Simulation summary

With r2SCAN-D4//ωB97X-D3(BJ), we obtain for the gas-phase abstraction Pt(CH3)2(cod) + NH2 → Pt(CH2)(CH3)(cod) + NH3 (cod: 1,5-cyclooctadiene) (remark: the same calculation in ωB97M-V missed its lab check on transition metals' reaction enthalpies) a reaction enthalpy ΔH_r (298 K) of -46.4 kJ mol⁻¹.
With PBE0-D3(BJ)//ωB97X-D3(BJ), we obtain for the gas-phase formation of ZrH3Cl and SiH3Cl from ZrH2Cl2 and SiH4 via ligand exchange (remark: not checked against measurements) a reaction enthalpy ΔH_r (298 K) of 133.3 kJ mol⁻¹.
With CCSD(T)//ωB97X-D3(BJ), we obtain for the gas-phase ligand exchange Ti(CH3)3Cl + Al(CH3)3 → Ti(CH3)4 + Al(CH3)2Cl (remark: not checked against measurements) a reaction enthalpy ΔH_r (298 K) of 33.8 kJ mol⁻¹.
Calculations on the gas-phase conversion of GeH2(OH)2 to GeH(OH)3 via protonolysis by H2O with release of H2 with r2SCAN-D4//ωB97X-D3(BJ) yield a reaction enthalpy ΔH_r (298 K) of -45.6 kJ mol⁻¹.
With r2SCAN-D4//ωB97X-D3(BJ), we obtain for gas-phase abstraction from SnCl2 by SiCl3 to form SnCl and SiCl4 a reaction enthalpy ΔH_r (298 K) of -42.2 kJ mol⁻¹.
With r2SCAN-D4//ωB97X-D3(BJ), we obtain for the gas-phase conversion of MoO2(OH)Br to MoO2(OH)2 via protonolysis by H2O with release of HBr (remark: the same calculation in ωB97M-V missed its lab check on transition metals' reaction enthalpies) a reaction enthalpy ΔH_r (298 K) of 27.1 kJ mol⁻¹.
With ωB97M-V//ωB97X-D3(BJ), we obtain for oxygen atom transfer between RhH(PF3)3 and N2O to give RhH(O)(PF3)3 and N2 in the gas phase (remark: this method missed its lab check on transition metals' reaction enthalpies; a species has a lower, rearranged form; a species is a high-lying triplet, not what would really form) a reaction enthalpy ΔH_r (298 K) of 3.2 kJ mol⁻¹, a ΔG_rxn (100 °C, 1 bar) of 0.1 kJ mol⁻¹, a ΔG_rxn (200 °C, 1 bar) of -0.6 kJ mol⁻¹, a ΔG_rxn (300 °C, 1 bar) of -1.4 kJ mol⁻¹ and a ΔG_rxn (400 °C, 1 bar) of -2.2 kJ mol⁻¹.
With PBE0-D3(BJ)//ωB97X-D3(BJ), we obtain for the gas-phase protolysis SiH(CH3)3 + CH3SH → SiH(CH3)2(SCH3) + CH4 a reaction enthalpy ΔH_r (298 K) of -65.3 kJ mol⁻¹.
With ωB97M(2)//PBE0-D3(BJ), we obtain for the gas-phase reaction CH3CH2NH2 → C2H4 + NH3 a heat of reaction, ΔH, at 298 K of 62.3 kJ mol⁻¹.
With PBE0-D3(BJ)//ωB97X-D3(BJ), we obtain for the gas-phase conversion of Rh(CH3O)Cl2 to Rh(CH3O)2Cl via protonolysis by CH3OH with release of HCl (remark: the same calculation in ωB97M-V missed its lab check on transition metals' reaction enthalpies) a reaction enthalpy ΔH_r (298 K) of 29.4 kJ mol⁻¹.
Calculations on the gas-phase formation of NbH3F2 and BH2F from NbH2F3 and BH3 via ligand exchange with CCSD(T)//ωB97X-D3(BJ) (remark: not checked against measurements) yield a reaction enthalpy ΔH_r (298 K) of -30.5 kJ mol⁻¹.
Calculations on the gas-phase formation of ScH3 and AlH2Br from ScH2Br and AlH3 via ligand exchange with r2SCAN-D4//ωB97X-D3(BJ) (remark: not checked against measurements) yield a reaction enthalpy ΔH_r (298 K) of 72.9 kJ mol⁻¹.
With PBE0-D3(BJ)//ωB97X-D3(BJ), we obtain for the gas-phase reaction of Co(CH2CHCH2)(CO)3 with (CH3)3CNH2 to form Co((CH3)3CNH)(CO)3 by proton transfer and CH3CHCH2 elimination (remark: the same calculation in ωB97M-V missed its lab check on transition metals' reaction enthalpies; a ground state's spin is unsure) a reaction enthalpy ΔH_r (298 K) of 57.8 kJ mol⁻¹.
Calculations on the abstraction reaction Hf(CH3O)4 + Br → Hf(CH3O)3(HCHO) + HBr in the gas phase with PW6B95-D3(BJ)//ωB97X-D3(BJ) (remark: the same calculation in ωB97M-V missed its lab check on transition metals' reaction enthalpies) yield a reaction enthalpy ΔH_r (298 K) of 25.9 kJ mol⁻¹.
Calculations on the gas-phase conversion of MoI4 to Mo(CH3O)I3 via protonolysis by CH3OH with release of HI with PBE0-D3(BJ)//ωB97X-D3(BJ) (remark: the same calculation in ωB97M-V missed its lab check on transition metals' reaction enthalpies) yield a reaction enthalpy ΔH_r (298 K) of 29.7 kJ mol⁻¹.
With PW6B95-D3(BJ)//ωB97X-D3(BJ), we obtain for the gas-phase addition CrO2Cl2 + N2H4 → CrO(NH2NH)(OH)Cl2 (remark: not checked against measurements; spin-contaminated; hybrids probably favor this open-shell state too much) a reaction enthalpy ΔH_r (298 K) of -130.5 kJ mol⁻¹.